Computed values

Task: estimate the rev-vdW-DF2 result for CH2C(CH)O adsorbed on Ni(111) (remark: this method missed its lab check).
Answer: formation energy (gas-phase references: CH$_4$, H$_2$O, H$_2$) 3.65 eV

Task: estimate the optB88-vdW//rev-vdW-DF2 result for splitting of CC(O)C(O)O* into co-products CCO* and CO$_2$* on the (111) face of copper (remark: the same calculation in rev-vdW-DF2 missed its lab check).
Answer: activation energy from the adsorbed reactant 0.09 eV

Task: estimate the scalar-relativistic ωB97M-V result for a neutral F atom interacting with a neutral Hg atom in vacuum (lowest electronic state found, head-on collision, by centre-of-mass energy) (remark: not checked against measurements).
Answer: r$_{min}$ at 1000 eV 0.516 Å and r$_{min}$ at 3000 eV 0.3503 Å

Task: estimate the RPBE//rev-vdW-DF2 result for HCl adsorbed on Si-terminated CoSi2(111) precovered with 2.0 Co(Cp) per nm² (1.49 nm² cell) (remark: the same calculation in rev-vdW-DF2 missed its lab check on clean surfaces).
Answer: energy of adsorption (negative = exothermic) -0.10 eV

Q: What does r2SCAN give for an O atom (bonded to 1 In, 1 Ga and 1 Zn; 2.87 Å from the defect) at an O vacancy (charge 0; the missing O was bonded to 2 Ga and 1 Zn; nearest metals Ga at 1.6 Å, Ga at 1.6 Å, Zn at 2.4 Å, Zn at 3.2 Å and Zn at 3.6 Å) in amorphous In-Ga-Zn oxide (In:Ga:Zn = 1:1:2) (remark: such values missed their lab check; a learned potential made the glass)?
A: The ¹⁷O quadrupole coupling constant (C_Q) is -3.10 MHz and the EFG tensor asymmetry is 0.65.

Task: estimate the r²SCAN+rVV10 result for the reaction [C4H10O3P]H* + HfI4 → [C4H10O3P]HfI3* + HI at a full inhibitor layer of butylphosphonic acid (bound by BuPO3H2 + OH* → PC4H10O3* + H2O; 3.3 per nm²) on amorphous HfO$_2$ with 6.7 OH/nm² (1.19 nm² cell) (remark: one patch of a glass that a learned potential made).
Answer: Bader charge of the reacting H atom at the transition state 0.26 e, Bader charge of the reacting O atom at the transition state -1.46 e, Bader charge of the reacting Hf atom at the transition state 2.37 e and Bader charge of the reacting I atom at the transition state -0.28 e

Q: What does ωB97X-D3(BJ) give for the reactant complex of the gas-phase abstraction Ir(EtCp)(cod) + H → Ir(cyclo[CH2CH2CHCHCH2CHCHCH])(EtCp) + H2 (doublet; cod: 1,5-cyclooctadiene)?
A: The C–H separation for the bond that undergoes scission in the reaction is 1.11 Å, the Mayer bond order of the reaction's scissile C–H bond is 0.93, the interatomic distance for the H-H bond made in the reaction is 5.32 Å and the MBO(H–H) for the bond made in the reaction is 0.00.

Task: estimate the r²SCAN on r²SCAN+rVV10 geometries result for a C atom (bonded to 3 H and N; one of 4 alike) of gaseous bis(dimethylamino)dimethylsilane (SiMe2(NMe2)2) (isolated molecule).
Answer: initial-state Bader charge of C (no core hole) 0.46 e, C Bader charge (core-hole state, incl. hole charge) -0.73 e and CLS_max − CLS_min for C 1s over like atoms (initial state) 0.07 eV

Task: estimate the RPBE on rescaled r²SCAN geometries result for O at a vacancy trap site in Pt (#225) (remark: not checked against measurements; run without spin, though r2SCAN would give the crystal moments).
Answer: log10 of the vacancy concentration per host atom required to trap 50% of the O at 100 °C -13.9, log10 of the vacancy concentration per host atom required to trap 50% of the O at 400 °C -8.0 and log10 of the vacancy concentration per host atom required to trap 50% of the O at 800 °C -5.3

Task: estimate the RPBE//PBE0-D3(BJ) result for the gas-phase reaction MoOF3 → MoOF2 + F.
Answer: molar reaction enthalpy at 298 K 457.4 kJ mol⁻¹

Task: estimate the r²SCAN-D4//ωB97X-D3(BJ) result for the process GeF(NH$_2$)$_3$(g) + e⁻ → Ge(NH$_2$)$_3$(g) + F⁺(g) + 2e⁻ (remark: not checked against measurements).
Answer: thermochemical threshold E$_{th}$(0 K) 22.98 eV

Q: What does r2SCAN give for polar orthorhombic ZrO$_2$ with Ge substituting for 6.25% of the cations (clamped to the polar phase's (001) plane at +1% biaxial strain, in its own lowest orientation, one quasi-random Zr30Ge2O64 cell) (remark: not checked against measurements)?
A: The shortest lattice parameter of the pseudocubic cell is 5.030 Å, the intermediate pseudocubic lattice constant is 5.104 Å and the largest pseudocubic lattice parameter is 5.372 Å.

Task: estimate the PBEsol result for Al_Ru-V_Ru pair in Ru$_2$Al$_3$ (#139) (remark: the same calculation in r2SCAN missed its lab check on diffusion in compounds; uses lower magnetic states in which it wasn't relaxed).
Answer: effective formation energy at 300 °C and exact stoichiometry 3.56 eV

Task: estimate the PBEsol on HSE06 geometries result for a Sc interstitial defect in Si (charge +2, spin 1/2, about C3v symmetry, nucleus: Sc with 10 Si at 2.49 to 2.83 Å, part of the defect and with the most spin) (remark: transition-metal guests' couplings missed their lab check; the orbital term is left out, and may be large).
Answer: Fermi contact hyperfine coupling of ⁴⁵Sc -10.5 MHz and b(⁴⁵Sc) (where A$_∥$ = a + 2b) 7.79 MHz

Task: estimate the ωB97M(2)//PBE0-D3(BJ) result for the gas-phase reaction ZnHEt → ZnEt + H.
Answer: bond dissociation enthalpy at 298 K 329.5 kJ mol⁻¹

Task: estimate the rev-vdW-DF2 result for CCCCC* → CCCC* + C* on Ir(111) (remark: not checked against measurements).
Answer: Δ$_r$E for separately adsorbed species -0.15 eV

Q: What does r²SCAN+rVV10 give for the hydroxylated (0001) surface of α-Al$_2$O$_3$, carrying 15.3 bridging OH per nm², with 5.8 HCl per nm² adsorbed (1.37 nm² cell)?
A: The n$_{bb}$,broken per simulation cell is 0.0.

Q: What does transition-state theory on optB88-vdW//r²SCAN+rVV10 give for the reaction O-H* + MoO2Br2 → O-MoOBr2(OH)* on OH-terminated a-MoO$_3$ (4.1 OH/nm²) as a model for molybdenum native oxide (1.46 nm² cell, gas at 10 Pa) (remark: r2SCAN+rVV10 missed its lab check on sticking probabilities; an upper limit; from a constrained structure, not a true saddle; one patch of a glass that a learned potential made; with estimated vibrations)?
A: The log10 of the rate constant from the adsorbed state in s⁻¹ at 250 °C is 7.9.

Q: What does ωB97M-V/SMD//B3LYP-D4 give for the intermediate in the aqueous cleavage of the Si-Si bond of Si(SiH3)2(OH)-SiH3 (a cluster model of silicon) by HF with acetic acid (3 further explicit waters, etchant at 1 mol/L, its parts already together, associative path; at this point: adduct)?
A: The WBI(Si–Si_leaving) is 0.79, the IAO charge on the central Si atom is 0.76 e, the intrinsic atomic orbital (IAO) charge of the departing silicon is 0.15 e and the Si-F WBO (newly formed bond) is 0.34.

Task: estimate the HSE06-D3(BJ)//r²SCAN+rVV10 result for HfCl4 adsorbed on hydroxylated monoclinic ZrO$_2$($\bar{1}$11) with 4.5 bridging OH nm⁻² (1.33 nm² cell) (remark: not checked against measurements; includes a rearrangement of the surface).
Answer: non-dissociative adsorption energy (negative if bound) -3.88 eV

Q: What does CCSD(T)//ωB97X-D3(BJ) give for the process CrOF$_2$(g) + e⁻ → CrF$_2$(g) + O⁺(g) + 2e⁻ (remark: not checked against measurements; a large triples correction)?
A: The thermochemical threshold E$_{th}$(0 K) is 18.66 eV.

Q: What does HSE06+rVV10 on r²SCAN+rVV10 geometries give for single Ta atom on freestanding pristine monolayer MoSe$_2$ in the 1H phase (remark: not checked against measurements; the top is a crossing of two electronic states; the highest hop lies on one face, not in the crossing; a lower state that displaces an atom of the sheet isn't counted)?
A: The out-of-plane migration barrier through the layer, starting at the deepest site is 2.88 eV.

Task: estimate the harmonic transition-state theory on RPBE//rev-vdW-DF2 result for the elementary step *MoO$_2$Br$_2$ + *AlH$_3$ → *AlH$_3$Br + *MoO$_2$Br on the Mo(110) surface (remark: a bond is so stretched that an adsorbate may be little more than its pieces; the path may rise further; only an estimate, as no saddle converged).
Answer: log10 of the reverse rate coefficient in s⁻¹ per surface site at 300 °C, for unit coverages of the reacting species 4.7

Q: What does rev-vdW-DF2 give for Ru(chd) adsorbed on Ru(10-11) (chd: 1,3-cyclohexadiene) (remark: this method missed its lab check)?
A: The formation energy referenced to solid Ru and gas-phase CH$_4$ and H$_2$ is 4.82 eV.